Computed values

eta2-AlCu (space group C2/m), -1.2% biaxial strain in the (100) plane | PBE | density of states within about 0.2 eV of the Fermi energy 0.214 states/eV per atom | energy relative to the unstrained structure 3.226 meV/atom | mean in-plane stress (negative in compression) -3.004 GPa
Cd2CoMgO4 (space group R3m, No. 160) | MS2 (remark: not the ground state; doubtful) | density of states within about 0.2 eV of the Fermi energy 0.046 states/eV per atom | spin polarization ratio near the Fermi energy 55.07 %
Al3CoNiRu (space group P4mm, No. 99) | PBE | average volume per atom 12.5 Å³/atom
LaTaO4 (space group P-4m2), at 4 GPa | LAK | calculated VBM–CBM gap 2.53 eV
InGa4Al3N8 (space group Cm), +1% uniaxial strain along [001] | SevenNet-0 (machine-learned potential) | average volume per atom 11.8 Å³/atom
GeSb2SeTe3, freestanding sheet, uniaxially strained by -1% along a shortest lattice vector | PBE0@PBE (remark: doubtful: the step to a band edge, which was taken from another method's bands, may not hold here) | calculated VBM–CBM gap 1.67 eV
HfS4Zr (space group P2/m, No. 10), -1% isotropic strain within the (100) plane | GW (G0W0@PBE) | calculated Eg (direct) 1.698 eV
CdTe2Zn (space group R3m, No. 160), [1-100]–[0001] shear strain: +1.2% | PBE | energy relative to the unstrained structure 0.209 meV/atom | shear component of the stress tensor 0.172 GPa
Al2AsP (space group Pm, No. 6), -0.8% [010] uniaxial strain | PBE | lowest zone-centre optic mode frequency (negative when imaginary) 71.73 cm-1 | ε∞ (isotropic average) 8.784 | mean long-wavelength refractive index 2.964
IrMoO5 (space group Amm2), +1.2% biaxial strain in the (001) plane | r2SCAN | maximum distance from Ir to its first-shell neighbors 2.053 Å | relative change in the (001) interplanar spacing -0.465 %
AlB3P4 (space group Imm2) | PBE+D3(BJ) | average volume per atom 16.8 Å³/atom
C2K2Pd (space group P-3m1, No. 164), -2.25% biaxial strain in (10-10), no Poisson relaxation | PBE (remark: doubtful) | average electron effective mass 0.34 m_e
AlAsGaSb (space group Pmm2, No. 25) | PBEsol | a-axis length 4.183 Å | lattice parameter b 4.183 Å | cell parameter along the c axis 5.897 Å | crystal density 4.722 g/cm3 | avg. NN distance rNN 2.526 Å | minimum distance from Sb to its nearest neighbors 2.614 Å
ZrTiCoSi2 (space group I-4m2) | LDA | density of states within about 0.2 eV of the Fermi energy 1.213 states/eV per atom | maximum site-projected spin moment 0.001 μB
rock-salt tin monoselenide (space group Fm-3m, No. 225) | PBEsol | longitudinal sound velocity vl (polycrystalline) 4.000 km s⁻¹ | polycrystalline transverse sound velocity 2.286 km s⁻¹ | Debye temperature (elastic) 254.3 K; vs experimental value: SnSe (Pnma): transverse speed of sound 1.25 km/s (ultrasonic pulse echo); SnSe (orthorhombic distorted rock salt, Pnma): Debye temperature 188 K (300 K); SnSe (α, Pnma): longitudinal speed of sound 2717 m/s, or 2.717 km/s
NbCo2Ru (space group P4/mmm) | WC | E_f -0.19 eV/atom
InN4Sc2Y (space group I4/mmm, No. 139), -2.4% [110] uniaxial strain | PBEsol | average electron effective mass 0.30 m_e
C3Sn5 (space group P-43m, No. 215) | PET-MAD-S 1.6 (machine-learned potential) | incompressibility 89 GPa
NiW (space group R-3m, No. 166) | EAM (force field) | lowest zone-centre optic mode frequency (negative when imaginary) 101.6 cm-1
Fe3Au (space group Pm-3m) | r2SCAN | magnetization M 2.22 μB per atom
CdSSeZn (space group Pmm2, No. 25), +0.8% [001] uniaxial strain | PBE (remark: doubtful) | static εr 10.9
WMoSi4 (space group Cmmm), -3% biaxial strain in the (100) plane | LDA | a-axis length 4.546 Å | lattice parameter b 7.541 Å | cell parameter along the c axis 4.362 Å | crystal density 8.710 g/cm3 | avg. NN distance rNN 2.506 Å | minimum distance from W to its nearest neighbors 2.515 Å
Rb4SeS4 (space group P-43m) | PBE (remark: doubtful) | directionally averaged hole effective mass (harmonic mean) 6.748 m_e
Ge2STe (space group P4/mmm, No. 123), at a pressure of 6 GPa | PBE | average volume per atom 21.7 Å³/atom